Ra3BaPt2 in R3m by isotropic Eliashberg theory in PBEsol -> superconducting transition temperature from isotropic Eliashberg theory 0.0 K
In3Ti in I4/mmm, no. 139 by isotropic Eliashberg theory in PBEsol -> superconducting transition temperature from isotropic Eliashberg theory 0.0 K
Tc2ReTi in I4/mmm, no. 139 by isotropic Eliashberg theory in PBEsol -> superconducting transition temperature from isotropic Eliashberg theory 9.5 K
ScZrMoTc3 in R3m by isotropic Eliashberg theory in r2SCAN -> superconducting transition temperature from isotropic Eliashberg theory 8.2 K
MgNb2MoH4 in P4/mmm by isotropic Eliashberg theory in PBEsol -> superconducting transition temperature from isotropic Eliashberg theory 1.4 K
ZrSiTe in P4/nmm by isotropic Eliashberg theory in PBEsol -> superconducting transition temperature from isotropic Eliashberg theory 0.0 K
Y2AsI2 in P-3m1, no. 164 by isotropic Eliashberg theory in PBEsol -> superconducting transition temperature from isotropic Eliashberg theory 0.0 K
Ru2LaSi2 in I4/mmm, no. 139 by isotropic Eliashberg theory in PBEsol -> superconducting transition temperature from isotropic Eliashberg theory 0.0 K